{"compound": "CHCHCHCHCC* → CCHCHCHCC* + H* on Cu(111)", "method": "harmonic transition-state theory on RPBE//rev-vdW-DF2", "base-10 logarithm of the forward reaction rate constant in s⁻¹ at 200 °C": 6.0, "base-10 logarithm of the forward reaction rate constant in s⁻¹ at 300 °C": 7.2, "base-10 logarithm of the forward reaction rate constant in s⁻¹ at 400 °C": 8.1, "lg(k_rev/s⁻¹) at 300 °C, site-normalised, unit coverages": 7.4}
{"compound": "surface reaction Hf(NH2)Cl2_ads → HfCl2_ads + NH2_ads at the Hf/N-terminated (100) surface of HfN", "method": "RPBE//rev-vdW-DF2", "remark": "this method puts whole depositions too far uphill; the program warned about an electronic state", "reaction energy with each species adsorbed separately [eV]": 0.44}